* BeCdGe2As4(103) surface in I-42m, #121: r²SCAN+rVV10 surface energy 0.9 J m⁻²
* NaNdMo2O8 in I-4: DFT (r2SCAN) K_0 78 GPa
* La2Ni4ZnSi3 in P-4m2, #115: DFT (r2SCAN) formation energy per atom -0.7 eV per atom
* MnNiAs in P-62m, #189: DFT (r2SCAN) elastic shear modulus 52 GPa, tensile modulus 136 GPa
* Ca2Cu3SbO6 in R-3c, #167: HSE06 with spin-orbit coupling, on the junction's k-mesh computed band gap of the junction material with spin-orbit coupling 2.78 eV
* Cd3BeTe4 in I-42m: DFT (r2SCAN) formation energy per atom -0.5 eV per atom
* Sr4Cu2O7 in P21/c, #14: DFT (r2SCAN) aa component of the lattice thermal conductivity tensor at 300 K (BTE with r2SCAN force constants) 4.54 W/mK, lattice thermal cond. κ_latt ∥ b (T = 300 K, r2SCAN, Boltzmann eq.) 3.51 W/mK, c-axis lattice thermal conductivity at 300 K from the Boltzmann transport equation with r2SCAN 3.79 W/mK, Λ_50 at 300 K (phonon BTE, r2SCAN) 35.1 nm, isotopically pure average lattice thermal conductivity at 300 K (r2SCAN, BTE) 3.98 W/mK, τ_4ph⁻¹/τ_tot⁻¹ for heat-carrying modes (r2SCAN-BTE, T = 300 K) 6.4 %
* Hf3Cu4Si4 in Immm: DFT (r2SCAN) computed energy gap 0.0 eV
* Co2GeAs(101) surface in P21/c, #14, non-spin-polarized: DFT (r2SCAN) surface energy 1.7 J m⁻²
* smithsonite (ZnCO3) in R-3c, #167: Boltzmann equation in r²SCAN relative coherence contribution to the lattice thermal conductivity at 300 K (r2SCAN) 6.62 %, highest-to-lowest directional ratio of lattice thermal conductivity κ_l at 300 K obtained by solving the BTE with r2SCAN force constants 1.06, lowest principal lattice thermal conductivity at 300 K from the phonon Boltzmann equation with r2SCAN force constants 5.16 W/mK, mean relative phonon linewidth at 300 K (r2SCAN) 2.3 %, directionally averaged lattice thermal conductivity κ_L at 300 K from the r2SCAN phonon BTE 5.27 W/mK [measured: thermal conductivity 2.56 W/(m K) (smithsonite, 298 K)]
* Ba5Ga6O14 in Cmc21, #36: Boltzmann equation in r²SCAN fraction of the phonon thermal conductivity carried by interband tunneling at 300 K (r2SCAN BTE) 23.38 %, mean relative phonon linewidth at 300 K (r2SCAN) 2.5 %
* Y2RuGa4Si2 in I4/mmm: DFT (r2SCAN) electrical resistivity due to phonon scattering at 300 K in the direction of highest conductivity, calculated with r²SCAN 36.08 μΩ-cm
* Ba3(BO3)P in P63/mmc, #194: hybrid DFT (HSE06) computed energy gap 2.3 eV
* Ta2Cr3Al in R-3m, #166: DFT (r2SCAN) K_0 229 GPa
* ordered Mg0.2Zn0.8Te in I-4, #82: TASK computed difference between the minimum direct gap and the fundamental gap with the TASK functional 0.00 eV
* CsInTe2 in I4/mcm, #140: DFT (r2SCAN) elastic shear modulus 9.7 GPa, tensile modulus 24.4 GPa
* MnCoB2(112) surface in Pmc21, #26: DFT (r2SCAN) surface energy 2.2 J m⁻²
* Cu3Au-type LiAu3: the Boltzmann equation for a metal (r²SCAN, scaled by Ziman's formula, with PBEsol's spin-orbit correction) Ziman resistivity ρ_e-ph at T = 77 K 2.01 μΩ-cm
* La8Ge5S in I-4, #82: DFT (r2SCAN) electrical resistivity due to phonon scattering at 300 K in the direction of highest conductivity (r²SCAN plus any spin-orbit coupling correction) 318.57 μΩ-cm
* ordered Mg0.2Zn0.8Se in P3m1, #156: strained cells' stresses (r²SCAN+rVV10) longitudinal (P-wave) modulus fed into AMSET 97 GPa
* Ca3Hf2O7 in Cmc21, #36: DFT (r2SCAN) ρ 6.13 g/cm^3, energy above the lowest-energy combination of other phases 20 meV per atom, cohesive energy (E_coh) 6.80 eV per atom
* BaFe(PO4)F2 in P21/c, #14: r²SCAN+U maximum atomic magnetic moment μ_max 4.05 μB, μ_0M_s 0.00 T, energetic preference for ferromagnetism over the lowest-lying alternative ordering -31 meV per magnetic atom
* CuCd4Se5 in I-4, #82: isotropic Eliashberg theory in r²SCAN isotropic Migdal–Eliashberg critical temperature 0.0 K
* Th2Pd(321) surface in I4/mcm, #140: DFT (r2SCAN) surface energy 1.3 J m⁻²
* rock-salt MnO in Fm-3m: DFT (r2SCAN) net spin moment 0.0 μB per atom
* PaV3O6 in R3, #146: DFT (r2SCAN) net spin moment 0.2 μB per atom
* Sr7Au5 in C2/m, #12: r²SCAN+rVV10, from the optical spectrum plasma frequency of the conduction electrons 2.46 eV
* Hf6CO2 in P-31m, #162: Eliashberg theory (on r²SCAN's linear response, with PBEsol's spin-orbit correction) ξ_0 (clean limit, r2SCAN + any SOC correction) 26 nm, λ⟨ω²⟩ (r2SCAN, with any SOC correction) 560 meV², logarithmically averaged phonon energy ħω_log 16.8 meV
* KLiSn in Cmcm, #63: DFT (r2SCAN) net spin moment 0.0 μB per atom
* Fe2SiSe4 in Pnma: DFT (r2SCAN) net spin moment 0.0 μB per atom
* Ge3Te2Se in P-3m1, #164: r²SCAN+rVV10 elastic shear modulus 49 GPa, tensile modulus 114 GPa
* CaGdSb(001) surface in I4/mmm, #139: DFT (r2SCAN) vacuum work function 2.2 eV